First-principles data

a free-standing (001) film of 2 cation layers cut from polar orthorhombic (Pca21) ZrO2, polar axis c, with 2 × (O replaced by 2 F) on each face per 27 Å² cell, faces named by its polarization as cut | one-shot HSE06 on r2SCAN+rVV10 orbitals and geometries (remark: not checked against measurements; the film left that phase as it relaxed, and what it became depends on the search; the k-mesh can miss a band edge) | ionisation potential at the positive polar surface: 8.74 eV | ionization energy (IE) at the face with negative polarization charge: 8.75 eV | electron affinity of the positive polar surface: 2.72 eV | electron affinity (negative polarization face): 2.72 eV | calculated band-gap energy (counting any surface states): 6.02 eV
slab model of the orthorhombic Pca21 HfO2 (010) surface (free-standing, 6 cation layers), polar axis along c, each face with 1 × (2 N substituted for 3 O) per 26 Å² surface cell | HSE06 on r2SCAN+rVV10 geometries (remark: not checked against measurements; the k-mesh can miss a band edge) | energy from the valence band maximum to the vacuum level (average of both surfaces): 7.18 eV | χ (mean of both faces): 3.00 eV | calculated band-gap energy (counting any surface states): 4.18 eV
slab model of the orthorhombic Pca21 Hf0.5Zr0.5O2 (001) surface (free-standing, 6 cation layers), polar axis c, Hf and Zr in alternate planes, with 1 × (O added as a peroxide) on each face per 26 Å² cell, faces named by its polarization as cut | r2SCAN+rVV10 (remark: not checked against measurements; the film left that phase as it relaxed, and what it became depends on the search; the k-mesh can miss a band edge) | ionisation potential at the positive polar surface: 7.02 eV | ionization energy (IE) at the face with negative polarization charge: 7.02 eV | electron affinity of the positive polar surface: 3.14 eV | electron affinity (negative polarization face): 3.14 eV | calculated band-gap energy (counting any surface states): 3.88 eV
a free-standing (0001) film of 6 cation layers cut from wurtzite (P63mc) ZnO, 2×2 cell, with 2 × (F⁻ added on the positive face and H⁺ added on the negative face) per 36 Å² cell | one-shot HSE06 on r2SCAN+rVV10 orbitals and geometries (remark: this method missed its lab check; sensitive to the arrangement of H; the k-mesh can miss a band edge) | ionization energy from the bulk VBM at the positive polar surface: 7.99 eV | ionisation energy I from bulk Ev at the surface with negative bound charge: 5.90 eV
free-standing (10-10) film of 4 cation layers cut from hexagonal (P-3m1) La2O3, indices based on a 3.9 × 3.9 × 6.1 Å unit cell, bare surfaces | HSE06 on r2SCAN+rVV10 geometries (remark: not checked against measurements; it may have no barrier to the lower form; only metastable; the k-mesh can miss a band edge) | ionisation potential referenced to the higher of the two faces' vacuum levels: 5.58 eV | IP (surface with the lower vacuum level): 5.55 eV | electron affinity referenced to the higher of the slab's two vacuum levels: 1.47 eV | depth of the conduction band minimum below the lower of the two surface vacuum levels: 1.44 eV | calculated band-gap energy (counting any surface states): 4.11 eV
a free-standing (001) film of 6 cation layers cut from anatase (I41/amd) TiO2, bare | r2SCAN+rVV10 (remark: not checked against measurements; the k-mesh can miss a band edge) | energy from the valence band maximum to the vacuum level (average of both surfaces): 6.80 eV | χ (mean of both faces): 4.60 eV | calculated band-gap energy (counting any surface states): 2.20 eV
slab model of the orthorhombic Pca21 HfO2 (001) surface (free-standing, 6 cation layers), polar axis c, 1×2 cell, with 2 × (OH⁻ added on the positive face and H⁺ added on the negative face), doped with 1 Nb for Hf and 1 N for O per 52 Å² cell, dopants in the outermost cation layer at the polarization's positive face | r2SCAN+rVV10 (remark: not checked against measurements; includes a lasting rearrangement of the host; sensitive to the arrangement of H; the k-mesh can miss a band edge) | ionisation potential at the positive polar surface: 6.41 eV | ionization energy (IE) at the face with negative polarization charge: 5.90 eV | electron affinity of the positive polar surface: 2.69 eV | electron affinity (negative polarization face): 2.17 eV | calculated band-gap energy (counting any surface states): 3.72 eV
a free-standing (101) film of 6 cation layers cut from tetragonal (P42/nmc) HfO2, indexed on a 3.6 × 3.6 × 5.2 Å cell, bare, doped with 1 Al for Hf and 1 interstitial H per 45 Å² cell, dopants in the outermost cation layer | one-shot HSE06 on r2SCAN+rVV10 orbitals and geometries (remark: not checked against measurements; includes the doped film's leaving its phase; the k-mesh can miss a band edge) | ionization energy of the surface near the dopants: 5.22 eV | ionization energy at the surface far from the dopants: 7.99 eV | electron affinity of the surface near the dopants: 1.31 eV | χ (surface far from the dopants): 4.08 eV | calculated band-gap energy (counting any surface states): 3.91 eV